Calculated properties

With transition-state theory on r2SCAN+rVV10, we obtain for a lone copper adatom at a B step on Cu(111) whose edge has tantalum in every second site (remark: this method missed its lab check on barriers; the adatom is metastable, as it's lower once it enters or rearranges the surface; the added element's arrangement is assumed; the prefactor is assumed, and may be tenfold off; only a scale, as the barrier is under 3 kT) a rate per path of descending the step by exchange (250 °C) of 1.7e+11 s⁻¹ and a rate per path of descending the step by exchange (400 °C) of 2.9e+11 s⁻¹.